Simulation summary

| Crystal | Space group | Case | Functional | Remark | Highest Γ-point phonon frequency [cm^-1] |
|---|---|---|---|---|---|
| NaAu3MnTe4 | P-43m | - | SevenNet-0 (machine-learned potential) | without LO-TO splitting | 166 |
| Co3Pd5 | P4/mmm | - | r2SCAN | without LO-TO splitting | 244 |
| BaTiSe3 | P3m1 | shear strain of +3% between the [0001] and [11-20] directions | PBEsol | without LO-TO splitting | 295 |
| Cd3AsCl3 | Pm | - | PET-OMAD-S (machine-learned potential) | without LO-TO splitting | 253 |
| Zr2Sn | P63/mmc | - | PBEsol | without LO-TO splitting | 223 |
| Ir2PtAl3 | Cmmm | - | PBEsol | without LO-TO splitting | 342 |
| Co2AlSn2 | P-3m1 | - | HSE06 | without LO-TO splitting | 302 |
| W2CrMn3 | R-3m | - | r2SCAN | doubtful; without LO-TO splitting | 431 |
| La3Sb2Te | P-3m1 | - | PBEsol | without LO-TO splitting | 148 |
| Na6CdSn2 | C2/m | - | MACE-MPA-0 (machine-learned potential) | without LO-TO splitting | 172 |
| Ta6W5Ru | Immm | - | PBEsol | without LO-TO splitting | 208 |
| CaCoNi3O8 | R-3m | - | r2SCAN | without LO-TO splitting | 639 |
| Rb2NaBi | P6_3/mmc | - | PET-MAD-S 1.6 (machine-learned potential) | without LO-TO splitting | 134 |
| MgPd5Al2 | I4/mmm | - | PET-MAD-S 1.6 (machine-learned potential) | without LO-TO splitting | 339 |
| Li2ZnBr2I2 | P1 | - | PBEsol | without LO-TO splitting | 330 |
| UPt2Al3 | P6/mmm | - | PBEsol | not the ground state; without LO-TO splitting | 488 |
| RbNaPb2P2 | P3m1 | - | PBEsol | without LO-TO splitting | 277 |
| CoPdGeSi3 | R3m | - | MACE-MPA-0 (machine-learned potential) | without LO-TO splitting | 344 |
| CaNaAuGeS4 | C2 | - | PET-OMAD-S+D3(BJ) (machine-learned potential) | without LO-TO splitting | 414 |
| NbTa2Ge2Si4 | Fmm2 | - | PET-OMAD-S (machine-learned potential) | without LO-TO splitting | 317 |
| SrPdCl6 | R-3 | - | PBEsol | without LO-TO splitting | 335 |
| PtIr4Al5 | P4/m | - | PET-OMat-S (machine-learned potential) | without LO-TO splitting | 358 |
| ZrBi | P2_13 | - | r2SCAN | without LO-TO splitting | 180 |
| CdZn5 | P-62m | - | PET-OMat-S (machine-learned potential) | without LO-TO splitting | 189 |